the reaction Ru(acac)3(g) + 15/2 H2(g) → Ru(s) + 6 CO(g) + 9 CH4(g), acac: acetylacetonate
functional: ωB97M(2) with measured sublimation enthalpies
remark: the same calculation in ωB97M-V missed its lab check
ΔH_rxn(298 K): -2.93 eV

zinc blende GaN co-doped with 25% Mg and 12.5% Nb on the cation sites, 0 GPa, Ga₃₀Mg₁₂Nb₆N₄₈ quasirandom supercell, single configuration
functional: r²SCAN
remark: the same calculation in HSE06 missed its lab check
calculated band gap (counting any defect levels): 1.4 eV

WF₅⁻ + NCO channel of dissociative attachment to WF₅(NCO) in the gas phase
functional: r2SCAN-D4//ωB97X-D3(BJ)
remark: not checked against measurements
E_th (thermochemical, 0 K): 1.93 eV

beta-Ga₂O₃, phosphorus dopant on an oxygen site (P_O), 3-coordinated O site shared by two Ga tetrahedra, net charge +1, phosphorus shifted off the lattice site, phonon–carrier scattering omitted, orientation-averaged
functional: PBEsol (partly with r2SCAN force constants) + T-matrix and Boltzmann transport
remark: the same calculation in r2SCAN missed its lab check on dopants that give free carriers; the defect's scattering is probably a little low
κ_lat(300 K) at a defect concentration of 1×10¹⁷ cm⁻³: 17.0 W m⁻¹ K⁻¹
lattice thermal conductivity κ_L (300 K, 1e18 defects/cm³): 16.9 W m⁻¹ K⁻¹
κ_lat(300 K) at a defect concentration of 1×10¹⁹ cm⁻³: 16.4 W m⁻¹ K⁻¹
κ_ph (T = 300 K, N_def = 1 × 10²⁰ cm⁻³): 13.5 W m⁻¹ K⁻¹
lattice part of the thermal conductivity at 300 K with 1 × 10²¹ defects per cm³: 7.87 W m⁻¹ K⁻¹

(Zn, Si) co-doped layered hexagonal AlN with 12.5% Zn and 12.5% Si on the cation sites, layers held flat, 0 GPa, Al₃₆Zn₆Si₆N₄₈ quasirandom supercell, single configuration
functional: r2SCAN+rVV10
cell volume normalised by the number of cation sites: 19.55 Å^3
c/a: 1.273

a free-standing (110) film of 8 cation layers cut from polar orthorhombic (Pca21) HfO2, polar axis c, with 5 H2O taken up on each face per 36 Å² cell
functional: r2SCAN+rVV10
remark: not checked against measurements; some molecules are loosely bound and turn easily; sensitive to the arrangement of H
interplanar spacing of cation planes 7 and 8, indexed from the surface with the higher vacuum energy level: 1.602 Å

Pt-substituted Ir(111) (one host atom replaced in the top layer)
functional: r2SCAN+rVV10 on rescaled rev-vdW-DF2 geometries
remark: the same calculation in rev-vdW-DF2 missed its lab check on pure metals
formation energy of substitutional Pt on the Ir site (referenced to the elemental solids): -0.34 eV
energy change on moving the impurity to this site from an equivalent site 4.4 Å below the surface: -0.57 eV

alpha-quartz SiO₂ [P3₂21], scandium dopant on a silicon site (Sc_Si), spin-polarized, total moment 2 μB at charge state +1 and 1 μB at charge state 0, not the lowest-energy structure but a metastable one at charge state +1
functional: HSE
remark: the same atoms are lower as another defect; such values missed their lab check
ħω_eff, charge state q = +1, along the +1/0 configuration coordinate: 42 meV
reorganisation energy λ for q = 0, starting at the q = +1 equilibrium geometry: 1.20 eV
Huang–Rhys factor S for relaxation in charge state 0 from the geometry of charge state +1: 19
ħω_eff, charge state q = 0, along the +1/0 configuration coordinate: 53 meV
PL band width W(0 K) for electron capture by the +1 state: 0.59 eV

CO adsorbed on OH-terminated 4H-SiC(0001), with one OH on each top Si atom, molecularly adsorbed at 1.02 per nm²
functional: r2SCAN+rVV10
remark: not checked against measurements; an idealized termination
energy of adsorption, negative when adsorption is favorable: -0.14 eV

NaCl-type MgO with 4 Be substituted for Mg per 16 formula units, one quasi-random cell, (001) film clamped to the lattice of VN, space group P1, pseudocubic axes a ≤ b, single domain at 0 K and fixed strain
functional: GGA-PBEsol
remark: the same calculation in r2SCAN+rVV10 missed its lab check; r2SCAN+rVV10 misses the rise in permittivity seen in real (Be,Mg)O films
smallest eigenvalue of the static dielectric tensor: 8.16
intermediate principal static dielectric constant: 9.94
maximum principal static relative permittivity: 14.3

Rh, vacancy–gold defect pair (V_Rh–Au_Rh), most stable configuration on the diffusion path
functional: r²SCAN
remark: the same calculation in PBEsol missed its lab check
defect relaxation volume: -1.4 Å^3

AlH₂(N(CH₃)₃)* → AlH(N(CH₃)₃)* + H* on Al/Co-terminated CoAl(110)
functional: optB88-vdW//rev-vdW-DF2
remark: the same calculation in rev-vdW-DF2 missed its lab check
barrier height from the adsorbed reactant to the transition state: 0.01 eV

first transition state in the aqueous cleavage of the Si-Si bond of Si(OH)-Si under the dimer of a nine-atom cage cut from Si(100) and capped with H (a cluster model of silicon) by OH⁻, 3 further explicit waters, etchant at 1 mol/L, associative path; at this point: Si-O forms and H transfer
functional: ωB97M-V/SMD//B3LYP-D4
Si-Si WBO (bond to leaving group): 0.94
IAO atomic charge at the Si centre: 0.62 e
charge of the departing Si atom in the intrinsic atomic orbital basis: 0.20 e
WBI of the forming Si–O bond: 0.13

PO* + * → O* + P* on Al/Rh-terminated RhAl(110), with * a surface site
functional: RPBE//rev-vdW-DF2
remark: not checked against measurements
Δ_rE for separately adsorbed species: 0.11 eV

octafluorocyclobutane adsorbed on bare Si(100), with buckled dimers (p(2×2)), molecularly adsorbed at 0.85 per nm²
functional: r2SCAN+rVV10
remark: at best metastable, as a reacted form is lower in r2SCAN+rVV10
shortest nonbonded F···Si distance between adsorbate F and surface Si: 3.17 Å

two-atom system of uncharged V and Rb in free space, lowest state found, E(AB) − E(A) − E(B)
functional: scalar-relativistic PBE0
remark: not checked against measurements
pair potential V(r) at r = 0.25 Å: 8973.0 eV
pair potential V(r) at r = 0.3 Å: 5902.2 eV
pair potential V(r) at r = 0.35 Å: 4068.9 eV
pair potential V(r) at r = 0.4 Å: 2780.2 eV
pair potential V(r) at r = 0.45 Å: 1965.4 eV
pair potential V(r) at r = 0.5 Å: 1438.3 eV

amorphous RuO₂ film on Ru(0001) bearing 3.8 OH/nm² (model of the native oxide on Ru), RuO4 adsorbed, 1.57 nm² surface unit cell, gas-phase pressure of 10 Pa
functional: transition-state theory on rev-vdW-DF2//r2SCAN+rVV10
remark: not checked against measurements; a structure isn't fully relaxed; includes a rearrangement of the surface; its electronic state is in doubt; one patch of a glass that a learned potential made
log10 of the equilibrium fractional coverage by the intact molecule at 250 °C, ignoring reactions: 0.0

gaseous In(NH2)2⁺, singlet, cation of: diamidoindium
functional: ωB97X-D3(BJ)
net atomic charge of indium in the Hirshfeld scheme: 1.05 e
net Hirshfeld charge per NH₂ group: -0.03 e

complexation equilibrium Au(H₂O)₂⁺ + CH₄N₂S = Au(CH₄N₂S)(H₂O)⁺ + H₂O in aqueous medium, ligand, in any protonation state: thiourea
functional: r2SCAN-D4/SMD//B3LYP-D4 with no outer waters
remark: the same calculation in ωB97M-V/SMD missed its lab check; the method's mean absolute error on like measurements is 8.8 log units
common logarithm of the equilibrium binding constant at 25 °C: 20.3

two-atom system of uncharged B and Ne in free space, lowest state found, E(AB) − E(A) − E(B)
functional: scalar-relativistic ωB97M-V
remark: not checked against measurements
pair potential V(r) at r = 0.6 Å: 87.46 eV
pair potential V(r) at r = 0.7 Å: 48.76 eV
pair potential V(r) at r = 0.8 Å: 27.88 eV
pair potential V(r) at r = 0.9 Å: 16.52 eV
pair potential V(r) at r = 1 Å: 10.24 eV
pair potential V(r) at r = 1.1 Å: 6.688 eV

N on O's site in amorphous In-Ga-Zn oxide (In:Ga:Zn = 1:2:1), at an O site originally bonded to Ga at 1.85 Å, Ga at 1.86 Å, In at 2.22 Å
functional: HISS
remark: a learned potential made the glass; not checked against measurements, and a related check on crystals missed; one site in one model; includes a lasting rearrangement of the glass
transition level (+/−) below E_c: 1.47 eV
transition level (+/−) above E_v: 2.27 eV

ScF3(100) at its fivefold site, reaction Sc(py)* + pyridine(g) → Sc(py)2* (py = pyridine) at a top Sc atom (originally bonded to 5 F), 1.62 nm² cell
functional: r2SCAN+rVV10
remark: not checked against measurements; a state may be metastable
energy of reaction for ligand uptake: -0.45 eV

aqueous HCl + Ge(OH)₃(OGe(OH)₃) reaction that gives GeCl(OH)₃ + Ge(OH)₄, pure water as a continuum only, non-dissociated solutes at 1 mol/L
functional: LC-ωPBE-D3(BJ)/SMD//B3LYP-D4
remark: checked against only a few measurements
Δ_rG(25 °C): -31.8 kJ mol⁻¹

the aqueous cleavage of the Si-H bond of SiH2(GeH3)-H (a cluster model of SiGe) by HF2⁻, 3 further explicit waters, etchant at 1 mol/L, associative path
functional: r2SCAN-D4/SMD//B3LYP-D4
remark: this method missed its lab check
Gibbs free energy barrier at 25 °C (largest rise from the reactants or any preceding minimum): 62.5 kJ mol⁻¹
lg(k/s⁻¹) per bond from Eyring theory at 25 °C and c(etchant) = 1 mol/L: 1.8

Pca2₁ ZrO₂ with 3.12% Ba on cation sites, compensated by vacancies on 1.56% of O sites, Zr₃₁BaO₆₃ SQS (one configuration), (111) film, in-plane strain -3% biaxial, single domain, long axis labelled 1, polarization axis labelled 3 with its sense taken from the fluorite parent
functional: LDA
remark: not checked against measurements
substrate-clamped piezoelectric constant d33,f in the out-of-plane direction: -4.92 pm/V

perovskite SrHfO3 with 6 Ba for Sr in 8 formula units, one quasi-random cell, stress-free, space group P2/m, pseudocubic axes a ≤ b ≤ c
functional: r2SCAN+rVV10
remark: this method missed its lab check; its symmetry isn't settled
polar soft-mode frequency ω_SM along a: 82 cm-1
soft TO mode frequency for E ∥ b: 73 cm-1
wavenumber of the soft transverse optical phonon polarised along c: 120 cm-1
relative contribution of the soft mode to the lattice dielectric constant along a: 0.19
proportion of the ionic dielectric response along b arising from the soft phonon: 0.21
soft-mode share of the c-axis lattice permittivity: 0.24

F_O in a-InGaZnO₄, O site with bonds to Ga (1.83, 1.85 Å) and Zn (1.96 Å) before defect formation, ε_F at the CBM, μ = ½E(F₂) and ½E(O₂)
functional: DD-PBE0
remark: a learned potential made the glass; not checked against measurements; one site in one model
formation energy of the defect in the +1 charge state: 0.18 eV

TaMo2B2 [P4/mbm], r2SCAN structure
functional: LAK + Boltzmann transport with a constant mean free path
remark: not checked against measurements
orbital magnetoresistance with the field perpendicular to the current (three-axis average, field × mean free path = 100 T nm): 1.5 %
orbital magnetoresistance with the field perpendicular to the current (three-axis average, field × mean free path = 1000 T nm): 29 %
longitudinal orbital MR (three-axis average, field × mean free path = 100 T nm): 0.70 %
longitudinal orbital MR (three-axis average, field × mean free path = 1000 T nm): 13 %

sapphire (Al₂O₃), hydrogen–fluorine defect pair (Hᵢ–F_O), C1-symmetric defect with net charge -2
functional: PBEsol at r2SCAN's lattice
smallest bond length r(H–Al) at the defect centre (80-site cell, one-point Brillouin-zone sampling): 1.568 Å
smallest bond length r(F–Al) at the defect centre (80-site cell, one-point Brillouin-zone sampling): 1.720 Å

TiN (100), bare, reaction [C2H5S]* + Ru(tmm)(CO)3 → [C2H5S]Ru(tmm)(CO)2* + CO (Ru(tmm)(CO)3 = tricarbonyl(trimethylenemethane)ruthenium) at a full inhibitor layer of ethanethiol (bound by EtSH → C2H5S* + ½ H2; 5.0 per nm²), less one molecule per cell,, 1.78 nm² supercell
functional: r2SCAN+rVV10
remark: not checked against measurements
ΔE, separated reactants → adsorbed products: 0.51 eV

anatase TiO₂(101) without adsorbates, etch step *Ti + *OH + HF(g) → *Ti-F + H2O(g) (HF turning OH into H2O; once the site has reacted with 1 HF), 1.16 nm² surface cell
functional: HSE06-D3(BJ)//r2SCAN+rVV10
remark: not checked against measurements
adsorption energy before reaction (negative if bound): -0.71 eV
reaction energy from the separated reactants to the separated products: -0.07 eV
reaction energy with products still adsorbed, relative to the separated reactants: -0.97 eV

two-atom system of uncharged Te and Pb in free space, lowest state found, E_int/V_nn, with V_nn the nuclear repulsion energy
functional: scalar-relativistic r2SCAN
remark: not checked against measurements; lacks spin-orbit coupling, which matters here
Coulomb screening function at an internuclear distance of 1.2 Å: 0.00302
Coulomb screening function at an internuclear distance of 1.3 Å: 0.00214
Coulomb screening function at an internuclear distance of 1.4 Å: 0.00151
Coulomb screening function at an internuclear distance of 1.5 Å: 0.00106
Coulomb screening function at an internuclear distance of 1.6 Å: 0.000733
Coulomb screening function at an internuclear distance of 1.8 Å: 0.000306